Simulation summary

| crystal | space group | system | theory | calculated smallest direct gap [eV] |
|---|---|---|---|---|
| HfZrN2O(100) slab | I4mm | 8.0 Å thin film | HSE06 | 3.905 |
| Bi3AsS3(010) slab | P2_1/m | 10.3 Å thin film | HISS | 0.539 |
| Lu4Hf3O12(100) slab | P-1 | 12.0 Å thin film | PBEsol | 3.673 |
| CdSbSe2I | C2/m | - | HISS+SOC | 1.974 |
| FrNa2Bi | - | thin (010)-oriented layer, ~8 Å thick, indexed on the ordered crystal's axes, outermost Na replaced by Li | TASK | 1.977 |
| CaAl2Se4(100) slab | I422 | 3.7 Å thin film | SCAN | 3.355 |
| MgZn2P2(11-20) slab | P-3m1 | 9.8 Å thin film | TASK | 1.955 |
| CaGa2SiN4(100) slab | I-42m | 7.4 Å thin film | HISS+SOC | 1.668 |
| WMo2S5Te | Cm | atomically thin sheet, 3 layers thick | HSE12s | 0.363 |
| SrBi2O6(10-11) slab | P6_3/mcm | 6.6 Å thin film | HISS | 3.319 |
| HgZn2Te3(100) slab | I-4m2 | 6.6 Å thin film | HSE06 | 2.017 |
| AgHS | Aem2 | - | evGW0@r2SCAN | 3.722 |